Calculated properties

Zr2VCo3 [R-3m], neutral Zr vacancy, 24-atom cell, from the pure elements by r2SCAN → defect formation enthalpy ΔH_f 2.23 eV
TiMo3Se3Te5 [P1], neutral Ti_{Mo} (next to 1 Se and 5 Te), 24-atom cell, from the pure elements by rVV10 (remark: doubtful: it relaxed to a cell whose proportions differ from the given one's by over 8%) → defect formation enthalpy ΔH_f -0.53 eV
YRhInGa4 [P4/mmm], neutral V_{Y}, 28-atom cell, from the pure elements by HSE06 (remark: doubtful: it includes the strain energy of another functional's geometry) → defect formation enthalpy ΔH_f 2.96 eV
Ca4Bi2Sb [I-42d], neutral V_{Bi}, 28-atom cell, from the pure elements by WC (remark: doubtful: it includes the strain energy of another functional's geometry) → defect formation enthalpy ΔH_f 0.96 eV